First-principles data

- SnPb2STe2 [#156], -1.6% isotropic strain within the (0001) plane: DFT-PBEsol lowest optical phonon at the zone centre (negative if imaginary) 44.92 cm⁻¹
- NiTi [#129]: DFT-PBEsol formation energy -0.3 eV per atom; vs experiment: NiTi (phase not stated): formation enthalpy = -15.9 kcal/mol (298 K)
- ordered Mg0.5Cd0.5O [#160]: B3LYP calculated smallest direct gap 2.563 eV
- GeSn4C [#8], external pressure of 3 GPa: DFT-HSE06 density of states within about 0.2 eV of the Fermi level 0.095 states/eV per atom
- Cd3Be3SeTe5 [#156]: PET-MAD-S 1.6 (machine-learned potential) (remark: without LO-TO splitting) highest zone-center phonon 493 cm⁻¹
- Mn3FeB2 [#42]: DFT-HSE06 lowest optical phonon at the zone centre (negative if imaginary) 93.34 cm⁻¹
- CoRhAs2 [Pmn21]: HISS+SOC volume 14 Å³ per atom
- Ga2PdRh3 [#164]: PET-OMat-S (machine-learned potential) formation energy -0.4 eV per atom